Computed values

Formula; Space group; System; Functional; Calculated VBM–CBM gap [eV]; observed
AsO6VZn; Cm; -; PBE0; 4.54; -
β-quartz O2Si; -; -3.6% [1-100] uniaxial strain; PBEsol; 5.48; unstrained O2Si (hexagonal, P3121): band gap = 8.9 eV (direct)